ωB97M-V//ωB97X-D3(BJ) predicts that the gas-phase dissociative electron attachment e⁻ + SnH3(OSiMe3) → SnH3⁻ + OSiMe3 (remark: not checked against measurements) has a thermochemical threshold energy at 0 K of 2.17 eV.
hybrid DFT (HSE06) gives an O vacancy near the interface of SiO2 on Si(110) (0.2 Å into the amorphous SiO2 from interface 1, at a site bonded to 2 Si) (remark: one site in one model; one charge is only metastable; not converged with the cell's size; this method missed its lab check) a transition level above valence band of Si (+2/+1) of -0.09 eV, a transition level below conduction band of Si (+2/+1) of 1.21 eV, a transition level above valence band of amorphous SiO2 (+2/+1) of 3.45 eV, a transition level below conduction band of amorphous SiO2 (+2/+1) of 4.03 eV, a transition level above valence band of Si (+2/0) of -0.85 eV and a transition level below conduction band of Si (+2/0) of 1.98 eV.
PBEsol ΔSCF on r²SCAN+rVV10 geometries predicts that a surface N atom (bonded to 6 Ta; 2.7 Å below the surface's top heavy atom; one of 12 alike) of θ-TaN(0001), with a full layer of NH in the places of the next N (remark: its lab check passed, but had no case like this; an idealized termination; the slab is probably too thin, so it may be 0.4 eV off) has a core-level N 1s binding energy (from the Fermi level, calibrated to one measured line) of 397.52 eV and a core-level N 1s binding-energy shift (relative to the substrate's own line) of -0.70 eV.
HSE06 on r²SCAN geometries gives a Zn atom (neighbours O at 1.85, 1.86 and 2.00 Å; nearest metal Ga at 2.72 Å; 4.1 Å from the defect) at an O vacancy (charge +1; the missing O was bonded to 1 In, 1 Ga and 1 Zn; nearest metals In at 1.8 Å, Zn at 2.1 Å, Ga at 2.8 Å, In at 3.0 Å and Ga at 3.3 Å) in amorphous InGaZnO4 of low density (5.24 g/cm³) (remark: a learned potential made the glass; this form is never the stable one in HSE06) a net s spin on the atom (in its PAW sphere) of 0.005 electrons, a net p spin on the atom (in its PAW sphere) of 0.003 electrons and a net d spin on the atom (in its PAW sphere) of 0.000 electrons.
transition-state theory on rev-vdW-DF2//r²SCAN+rVV10 predicts that the reaction Hf(NMe2)4 → HfC8H24N4(H)* (in which the surface's O-H bond parts, with what it took from the surface in brackets; Hf(NMe2)4 = tetrakis(dimethylamido)hafnium) at a full inhibitor layer of ethanethiol (bound by EtSH + OH* → C2H5S* + H2O; 3.3 per nm²) on amorphous HfO2 film surface with an areal OH density of 6.7/nm² (surface cell area 1.19 nm², p = 10 Pa) (remark: not checked against measurements; an unconfirmed saddle; one patch of a glass that a learned potential made; the product can fall back, so it assumes a further step that takes 1 s; with estimated vibrations) has a log10 of the net rate per site in s⁻¹, ignoring competing reactions (150 °C) of -8.1, a log10 of the net rate per site in s⁻¹, ignoring competing reactions (250 °C) of -10.5 and a log10 of the net rate per site in s⁻¹, ignoring competing reactions (350 °C) of -12.2.
optB88-vdW//rev-vdW-DF2 predicts that Cl-adatom-covered HfSi(210) (Si-terminated, axes b < c < a) (periodic surface cell of 1.07 square nanometres) (remark: not checked against measurements) has a mean formation energy per adsorbate (0.9 per nm², against Cl2(g)) of -2.70 eV, a mean formation energy per adsorbate (3.7 per nm², against Cl2(g)) of -2.63 eV, a mean formation energy per adsorbate (5.6 per nm², against Cl2(g)) of -2.44 eV and a mean formation energy per adsorbate (7.5 per nm², against Cl2(g)) of -2.32 eV.
r²SCAN-D4//ωB97X-D3(BJ) predicts that the gas-phase ion-pair formation e⁻ + WO2H(OiPr) → WO2(OiPr)⁺ + H⁻ + e⁻ (remark: not checked against measurements) has a thermochemical threshold energy at 0 K of 11.15 eV.
rev-vdW-DF2 predicts that SiI3N(C(CH3)(NCH(CH3)2))(CH(CH3)2)* dissociation on Si-terminated CoSi2(111) (forming SiI2N(C(CH3)(NCH(CH3)2))(CH(CH3)2)* + I*) has a Si-I distance in the transition state (breaking bond) of 2.98 Å, a magnitude of the transition state's imaginary frequency (rigid slab) of 38 cm-1, a net Bader charge on the adsorbate in the transition state of -0.15 e and a zero-point correction to the forward barrier of -0.03 eV.
DFT (r2SCAN) predicts that an O atom (bonded to 2 Ga and 1 Zn; to 2 Ga and 2 Zn without the defect; 3.82 Å from the defect) at an O vacancy (charge +2; the missing O was bonded to 1 In, 1 Ga and 1 Zn; nearest metals Zn at 1.7 Å, Ga at 2.0 Å, In at 2.3 Å, Ga at 2.6 Å and Ga at 2.8 Å) in amorphous In-Ga-Zn oxide (In:Ga:Zn = 1:3:2) (remark: not checked against measurements; a learned potential made the glass; without the cell's charged background, about 0.2 eV higher per unit of positive charge; with the core hole its sign may differ) has an initial-state O 1s binding-energy shift (relative to its element's mean in the defect-free film) of 0.34 eV and an initial-state O 1s binding-energy shift (relative to the same atom without the defect) of 0.28 eV.
rev-vdW-DF2 gives solid Hf(C16H34N2O2)(OiPr)2 (C16H34N2O2 has SMILES CN(CCN(C)CC([O-])C(C)(C)C)CC([O-])C(C)(C)C) (molecular crystal, space group P-1, Z = 2 in the primitive cell, hypothetical structure based on the Ti analogue) (remark: this method missed its lab check on differences between like compounds; this functional's sublimation energies depend on the pseudopotentials) a static sublimation energy (no vibrations) of 140.9 kJ/mol, a sublimation enthalpy at 298 K (estimated as the static energy minus 2RT) of 135.9 kJ/mol, an energy to separate the crystal into unrelaxed molecules of 147.7 kJ/mol and an energy change of a free molecule on relaxing from its shape in the crystal of -6.8 kJ/mol.
hybrid DFT (HSE06) gives Be substituting for Si in low quartz (silicon(IV) oxide) (remark: the host's gap may be too narrow) a transition level above valence band (-1/-2) of 3.43 eV and a transition level below conduction band (-1/-2) of 4.39 eV.
B2GP-PLYP-D3(BJ)//ωB97X-D3(BJ) predicts that the gas-phase ion-pair formation e⁻ + SiH(NHMe) → SiH⁻ + NHMe⁺ (rearranged) + e⁻ (remark: not checked against measurements) has a thermochemical threshold energy at 0 K of 9.10 eV.
r²SCAN on HSE06 geometries gives a P–vacancy defect pair (P_Si–Va_C) in 4H-carborundum (4H polytype, charge +2, spin 1/2, on the quasi-cubic site of C and the quasi-cubic site of Si, about C3v symmetry, nucleus: Si with 4 C at 1.87 to 1.88 Å, 5.16 Å from the atom with the most spin) a net spin on the atom (in its Voronoi cell) of 0.004 electrons.
ωB97M-V/SMD//B3LYP-D4 predicts that the first transition state in the aqueous cleavage of the Si-N bond of Si(NH2)2-NH in the ring Si(NH2)2NH(SiH2NH)2 (a cluster model of silicon nitride) by water (3 further explicit waters, in pure water, associative path; at this point: Si-O forms) has a Si-N Wiberg bond order (bond to the leaving group) of 0.76, an intrinsic atomic orbital charge on the central Si of 1.74 e, an intrinsic atomic orbital charge on the leaving N of -1.20 e and a Si-O Wiberg bond order (forming bond) of 0.14.
DFT (r2SCAN) predicts that the Σ21 (4-21)[11-2] symmetric tilt grain boundary in bcc W (remark: this method missed its lab check) has a grain boundary energy of 2.844 J/m² and an excess volume per area of 0.33 Å.
DFT (PBEsol) gives the solute W on the (111) surface of copper (Fm-3m, #225) (non-reconstructed (557) slab, (100)-type close-packed steps, terraces 12.4 Å across, W_ad in a terrace hcp site, line density 1/(7.6 Å) parallel to the step) a height above the unrelaxed terrace of 1.80 Å and a shortest W-Cu distance of 2.41 Å.
DFT (r2SCAN) predicts that one additional La atom in an amorphous SiOₓ network with x = 1.5 (midgap Fermi level) (remark: not checked against measurements; the glass is a bond-switching model) has a most stable charge state of 1 e.
ωB97M-V//ωB97X-D3(BJ) predicts that the formation of the IrOI2⁺/O⁻ ion pair in electron collisions with free IrO2I2 molecules (remark: not checked against measurements; a ground state's spin is unsure) has a thermochemical threshold energy at 0 K of 10.83 eV.
ωB97M-V//PBE0-D3(BJ) gives the gas-phase reaction [ZnBr2]2 → 2 ZnBr2 (remark: not checked against measurements) a dissociation enthalpy at 298 K of 81.2 kJ/mol, a Gibbs energy of reaction at 298 K and 1 bar of 41 kJ/mol, a Gibbs energy of reaction at 500 K and 1 bar of 11 kJ/mol and a Gibbs energy of reaction at 700 K and 1 bar of -18 kJ/mol.
HSE06-D3(BJ)//r²SCAN+rVV10 gives the reaction N-H* + SiH4 → N-SiH3* + H2 (first ligand exchange) on beta-Si3N4 (0001) surface, 6.0 NH2/nm² + 6.0 NH/nm² (1.50 nm² simulation cell) (remark: r2SCAN+rVV10 missed its lab check on barriers) an activation barrier (from the adsorbed state) of 1.43 eV, a transition-state energy (relative to the separated reactants) of 1.14 eV, a reverse barrier (from the adsorbed products) of 1.82 eV and an overall barrier (largest rise from any state to a later one, desorption included) of 1.43 eV.
DLPNO-CCSD(T)/CBS//B3LYP-D4 plus ωB97M-V/SMD solvation predicts that HO2⁻-mediated Si–H bond oxidation of the Si model cluster Si(SiH3)3–H in water (3 extra explicit H2O, [etchant] = 1 M, multistep oxidation pathway) (remark: this method missed its lab check) has a Gibbs energy of the reactant complex relative to the separated reactants (25 °C) of 26.0 kJ/mol, a Gibbs energy of the first transition state relative to the separated reactants (Si-O forms, 25 °C) of 40.5 kJ/mol, a Gibbs energy of the intermediate relative to the separated reactants (adduct, 25 °C) of 31.0 kJ/mol, a Gibbs energy of the second transition state relative to the separated reactants (H-O forms, Si-H breaks, O-O breaks and H transfer, 25 °C) of 77.6 kJ/mol and a Gibbs energy of the product complex relative to the separated reactants (25 °C) of -417.6 kJ/mol.
rev-vdW-DF2 in Quantum ESPRESSO on VASP's geometries predicts that an antiparallel bilayer of WSe2 in AbA BaB stacking (stacking sequence read from the bottom up, capital letters denote anions) (remark: not checked against measurements) has an electrostatic potential step (vacuum above minus below) of 0.0 mV.
ωB97M-V//ωB97X-D3(BJ) predicts that gaseous TaCl4(OtBu) (name: (tert-butoxo)tetrachlorotantalum) (remark: not checked against measurements; far from the other functionals) has a vertical ionization energy of 10.60 eV.
ωB97M-V//ωB97X-D3(BJ) gives Cl atom loss from gas-phase NbFCl2⁻ to give NbFCl⁻ (remark: not checked against measurements; a ground state's spin is unsure) a dissociation energy at 0 K of 4.91 eV.
r²SCAN on HSE06 geometries predicts that Ge substituting for N in gallium mononitride (charge +2, spin 3/2, about C3v symmetry, nucleus: Ga with 3 N at 1.90 Å and 1 Ge at 2.39 Å, 2.39 Å from the atom with the most spin, mean of 3 alike) has a quadrupole coupling eQVzz/h of ⁶⁹Ga of 50.0 MHz and a net spin on the atom (in its Voronoi cell) of 0.127 electrons.
r²SCAN-D4//ωB97X-D3(BJ) gives the gas-phase dissociative ionization e⁻ + RuOCl → RuCl⁺ + O + 2 e⁻ (remark: not checked against measurements; a ground state's spin is unsure) a thermochemical threshold energy at 0 K of 13.25 eV.
DFT (r2SCAN) predicts that indium monoarsenide (F-43m, #216) (stretched along [111], otherwise unconstrained) has a transverse strain (along [1-10], at 15% tensile strain) of -2.0 %, a transverse strain (along [1-10], at 16.4% tensile strain) of -2.0 %, a transverse strain (along [1-10], at 17.5% tensile strain) of -2.0 %, a transverse strain (along [1-10], at 18.8% tensile strain) of -1.9 % and a transverse strain (along [1-10], at 20% tensile strain) of -1.8 %.
DFT (r2SCAN) gives interstitial H near the interface of HfO2/SiO2 on Si0.5Ge0.5(001) strained to Si (0.3 Å into the Si0.5Ge0.5 from interface 1, the upper (001) face of Si0.5Ge0.5 against SiO2, bonded to 1 Ge + 1 Si at charge +1, bonded to 1 Si at charge -1) (remark: one site in one model; a metastable level in HSE06; a lower state of another sort isn't counted; the same calculation in HSE06 missed its lab check) a transition level above valence band of Si0.5Ge0.5 (+1/0) of 0.18 eV and a transition level above valence band of Si0.5Ge0.5 (0/-1) of 0.02 eV.
DFT (PBEsol) gives Al-doped polar orthorhombic HfO2 (Pca2₁) with Al on 6.25% of cation sites and charge-compensating vacancies on 1.56% of O sites ((001) layer under equibiaxial strain of 0%, one Hf30Al2O63 special quasi-random cell, domain-wall-free switching with interchange of spacer and polar sublayers) (remark: not checked against measurements) a switching barrier of 45.5 meV per formula unit, an energy of the reversed state relative to the start, with the dopants left in place of 22.0 meV per formula unit and a spontaneous polarization (half the charge switched along c) of 44.3 μC/cm².
RPBE//rev-vdW-DF2 predicts that Al(ads) on Ni(111) (remark: the same calculation in rev-vdW-DF2 missed its lab check) has a formation energy (against Al(s)) of -0.31 eV.
r²SCAN on PBEsol geometries predicts that randomly placed Zr atoms on Al sites in Al3Zr (Pm-3m) (5.8 per 100 lattice sites, or 8% of the Al sites) has a rough share of the projected density of states at the Fermi level (on Zr) of 81 % and a rough share of the projected density of states at the Fermi level (on Al) of 19 %.
HISS gives H at an interstitial site in amorphous In-Ga oxide (In:Ga = 1:1 at. ratio) (Δμ = 0 relative to ½H2, EF = CBM, sample 8 with 180 atoms) (remark: a learned potential made the glass; the activation energy is too high, to judge by measurements; the highest saddle's energy is only estimated) a lowest formation energy plus long-range migration barrier (charge +1) of 0.90 eV.